First-principles data

BEEF-vdW gives Nb2Ru (I4/mmm) a DOS within ~0.2 eV of EF of 0.974 states/eV per atom, a mean Fermi speed of 3.852 10⁵ m/s, a polarization-averaged intraband plasma energy of 5.450 eV, a basal-plane Drude plasma energy ħω_p of 5.695 eV, a Drude plasma energy ħω_p along the c axis of 4.922 eV and a product of resistivity and electron mean free path, averaged over directions of 8.717 10⁻¹⁶ Ω m².